[r2SCAN meta-GGA] CrNiPt3 (space group #63): maximum ρλ over the transport axes = 24.7 ×10⁻¹⁶ Ω m²
[r2SCAN meta-GGA] VGaAl2 (space group #139): maximum ρλ over the transport axes = 95.9 ×10⁻¹⁶ Ω m²